compound & space group & system & functional & average volume per atom [Å³/atom] \\
\hline
In$_2$Al$_2$AsBi$_3$ & No. 156 & - & LAK & 35.0 \\
TaRu5Si4 & P4/mmm & +0.75% biaxial strain in the (110) plane & r²SCAN+SOC & 13.1 \\